Computed values

AgRuTaO5 (P2_1/c, monoclinic)
functional: r2SCAN
energy of formation: -1.78 eV/atom

BeGa2Te2 (P3m1, trigonal)
functional: r2SCAN+rVV10
energy of formation: -0.14 eV/atom

Zr6MnSb2 (P-62m, hexagonal)
functional: r2SCAN
energy of formation: -0.55 eV/atom

Al(NO3)2F (P2_1/c, monoclinic)
functional: r2SCAN+rVV10
energy of formation: -1.25 eV/atom

NiN2O2F4 (P-1, triclinic)
functional: r2SCAN+rVV10
energy of formation: -1.05 eV/atom

La2SnO5 (Pnma, orthorhombic)
functional: r2SCAN+rVV10
energy of formation: -3.09 eV/atom

MoNi2ZnP3 (P21/m)
functional: r2SCAN+rVV10
energy of formation: -0.45 eV/atom

NiTeSe5 (P1, triclinic)
functional: r2SCAN+rVV10
energy of formation: -0.04 eV/atom

Cu2Zn3S4 (P-4m2, tetragonal)
functional: r2SCAN+rVV10
energy of formation: -0.65 eV/atom

Au2SbI (P-3m1, trigonal)
functional: r2SCAN+rVV10
energy of formation: 0.23 eV/atom

Co3B2 (Pnma, orthorhombic)
functional: r2SCAN
energy of formation: -0.09 eV/atom

BaCuFeF6 (P2_1/c, monoclinic)
functional: r2SCAN+U
energy of formation: -2.84 eV/atom

V3PdAu2 (C2/m, monoclinic)
functional: r2SCAN
energy of formation: -0.11 eV/atom

LiMg3Sb3 (P2_1/m, monoclinic)
functional: r2SCAN+rVV10
energy of formation: -0.33 eV/atom

Pd5As3 (Pmmn, orthorhombic)
functional: r2SCAN+rVV10
energy of formation: -0.33 eV/atom

LaMnGa3 (Pm-3m, cubic)
functional: SCAN
energy of formation: -0.48 eV/atom